First-principles data

We ran r2SCAN+SOC on a neutral Se vacancy (next to 3 Pt) in TaPtS2Se2 (space group P3m1) (24-atom cell, from the pure elements) (remark: doubtful: it includes the strain energy of another functional's geometry) and found that its formation energy is 1.7 eV.
When the In<sub>Au</sub> defect (site 4 of 5) in MgAu<sub>14</sub>Al (space group P4/mmm) (1-in-28 replacement) is calculated with r2SCAN meta-GGA, the lattice parameter a is 5.889 Å, the lattice parameter c is 8.032 Å, the average distance from the dopant site to its 12 nearest neighbors is 2.916 Å and the relative variation of the volume per atom is 0.905 %.
When a sheet of Ta3Te2 (space group I4/mmm) (1 layer) is calculated with rMS-RPBEl (remark: doubtful: it includes the strain energy of another functional's geometry), the E<sub>f</sub> is -0.3 eV per atom.
When ZrSc3Co8Al4 (space group Pm-3m) is calculated with r2SCAN meta-GGA, the mass per unit volume is 6.220 g/cm³, the nearest-neighbor distance averaged over all atoms is 2.540 Å, the lattice parameter a is 5.991 Å, the average distance d<sub>avg</sub> from Zr to the 8 nearest atoms is 2.705 Å and the average distance d<sub>avg</sub> from Sc to the 8 nearest atoms is 2.633 Å.
When the (001) PtSbAs surface (space group P2<sub>1</sub>/c) (d<sub>slab</sub> = 9.4 Å) is calculated with r2SCAN meta-GGA, the nearest-neighbor distance averaged over all atoms is 2.500 Å, the distance between the top and bottom atomic planes of the slab is 7.512 Å and the minimum distance between any two atoms is 2.414 Å.
We ran r2SCAN meta-GGA on the (11-20) surface of SrCuGe (space group P-6m2) (10.4 Å film) and found that its electronic DOS in a window of about ±0.2 eV centered on the Fermi energy is 0.648 states/eV per atom.
When Mo<sub>3</sub>VTe<sub>8</sub> (space group Imm2) is calculated with r2SCAN+rVV10, the electronic DOS in a window of about ±0.4 eV centered on the Fermi energy is 0.323 states/eV per atom, the spin polarisation near the Fermi level is -12.60 % and the largest single-site spin moment (m<sub>max</sub>) is 1.337 Bohr magnetons.
We ran DFT (PBEsol) on Mg<sub>5</sub>In (space group Amm2) and found that its electronic DOS in a window of about ±0.2 eV centered on the Fermi energy is 0.394 states/eV per atom.
When the (100) surface of CsCaMnCl6 (space group C2) (10.4 Å film) is calculated with DFT-LDA, the VBM depth below vacuum is 6.4 eV.
When the (001) surface of YRh4Ge2 (space group P42/mnm) (3.8 Å film) is calculated with r2SCAN meta-GGA, the workfunction is 4.5 eV.
When CsHBr2 (space group I4/mcm) is calculated with PET-MAD-S 1.6 (machine-learned potential), the E<sub>f</sub> is -1.3 eV per atom.
When Sb2OSSe (space group #12) is calculated with DFT-LDA (remark: doubtful: it includes the strain energy of another functional's geometry), the E<sub>f</sub> is -0.6 eV per atom.